RPBE run on N₂ adsorbed on the bare (0001) facet of Co, coverage 1.19 per nm², intact finished: length of the shortest adsorbate-to-surface N-Co bond = 1.84 Å